Calculated properties

formula	space group	system	theory	remark	principal value of A(⁶⁹Ga) closest to zero [MHz]	middle principal value of A(⁶⁹Ga) by magnitude [MHz]	gallium-69 hyperfine parameter along the principal axis of strongest coupling [MHz]
wurtzite GaN	P63mc	Fe on Ga's site next to O on N's site, charge 0, spin 2, about Cs symmetry, nucleus: Ga with 4 N at 1.91 to 1.97 Å, 3.18 Å from the atom with the most spin, mean of 2 alike	hybrid DFT (HSE06)	the isotropic part lacks core polarization	4.00	4.95	6.37
beta-Ga2O3	C2/m	Zn on Ga's site next to Zr on Ga's site, charge +1, spin 1/2, on the Ga site with 4 O at a mean 1.84 Å and the Ga site with 6 O at a mean 2.00 Å, about C1 symmetry, nucleus: Ga with 4 O at 1.83 to 1.88 Å, 3.25 Å from the atom with the most spin	hybrid DFT (HSE06)	the isotropic part lacks core polarization	-28.1	-29.3	-29.9